Within PBEsol (partly with r²SCAN force constants) + T-matrix and Boltzmann transport, interstitial sodium in zinc-blende AsB (charge +1, defect conc. 1E20 cm-3, w/o free-carrier scattering) (remark: the same calculation in r2SCAN missed its lab check on dopants that give free carriers) is found to have a drop in κ_lat at T = 300 K of 86 % and a thermal resistivity increment ΔW (300 K) of 5.0 m K/kW.
Within DFT-r2SCAN, a pair made of a carbon-for-silicon substitution and a gallium-for-silicon substitution in α-quartz O2Si (charge -1, C1 symmetry, atom: the defect's C, with 4 O as neighbours) is found to have an Einstein wavenumber ν̃_E in the stiffest direction with the remaining atoms held fixed of 1028 cm⁻¹, an Einstein-oscillator wavenumber ν̃_E for one atom vibrating along its second-stiffest axis in an otherwise rigid lattice of 912 cm⁻¹ and a single-atom vibrational frequency in the softest direction with all other atoms frozen of 855 cm⁻¹.
Within rev-vdW-DF2, the reaction Ni(cyclo[CCHCHCHCH])* → Ni* + cyclo[CCHCHCHCH]* on Ni-terminated δ-Ni2Si(100) (axes b < a < c) (remark: the saddle has no imaginary mode on a rigid slab) is found to have a Ni–C distance in the transition state, breaking bond of 3.31 Å, a transition-state net Bader charge of the adsorbate of -0.62 e and a ZPE correction to the forward barrier of 0.02 eV.
one Ti atom on free-standing monolayer 1H-MoSe2 with one Mo vacancy was studied in rev-vdW-DF2 on r²SCAN+rVV10 geometries (remark: the same calculation in r2SCAN+rVV10 missed its lab check), where its E_sheet + E_free atom − E_sheet+atom at the most stable site equals 11.47 eV and its most favorable site energy, adatom on the perfect sheet as reference equals -9.30 eV.
Mn on Hf's site in monoclinic HfO2 (P21/c) (charge -1, spin 2, about C1 symmetry, nucleus: O with 2 Hf at 1.99 to 2.06 Å and 1 Mn at 2.15 Å, 2.15 Å from the atom with the most spin) was studied in DFT-HSE06, where its p-orbital spin population in the atom's PAW sphere equals 0.041 electrons.
A Zn atom (bonded to 4 O; 3.39 Å from the defect) at an O vacancy holding one H (charge -1; as H on metal; the missing O was bonded to 2 In and 2 Zn; nearest metals Zn at 1.9 Å, Zn at 2.0 Å, In at 2.2 Å, In at 2.4 Å and Zn at 3.3 Å) in amorphous ternary oxide containing indium and zinc in a mole ratio of 1 to 2 was studied in DFT-r2SCAN (remark: such values missed their lab check; a learned potential made the glass; it may ionize in a larger cell; metals trap two of the electrons, and in HSE06 such forms are almost never as stable as charge +1), where its ⁶⁷Zn quadrupolar coupling constant C_Q equals 30.6 MHz and its electric-field-gradient (EFG) asymmetry η equals 0.36.
an isolated slab with 6 metal-atom layers built from bulk P21/c HfO2 in the (-111) orientation (2×1 cell, bare, doped with 2 Al for Hf and 1 O vacancy per 87 Å² cell, dopants in the middle layers) was studied in one-shot HSE06 on r²SCAN+rVV10 orbitals and geometries (remark: not checked against measurements; the k-mesh can miss a band edge), where its ionization energy (IE) on the side with the higher vacuum energy equals 7.60 eV, its ionisation energy I measured to the lower of the slab's two vacuum levels equals 7.57 eV, its E_vac − E_CBM at the surface with the higher vacuum level equals 2.17 eV, its electron affinity E_ea of the termination with the lower vacuum energy equals 2.14 eV and its calculated band gap (counting any surface states) equals 5.4 eV.
The reaction O-H* + SiMe3(NMe2) → O-SiMe3* + HNMe2 (SiMe3(NMe2) = (dimethylamino)trimethylsilane) on OH-terminated hexagonal La2O3(0001) at a coverage of 10.0 OH nm⁻² (simulation cell cross-section 1.20 nm²) was studied in HSE06-D3(BJ)//r²SCAN+rVV10 (remark: not checked against measurements; the slab has a lower form; the surface has many forms, and lower ones may exist), where its reaction energy with the products still adsorbed, referenced to the separated reactants equals -2.04 eV, its overall reaction energy, separated reactants to separated products equals -1.31 eV and its desorption energy E_des of the gas-phase product equals 0.73 eV.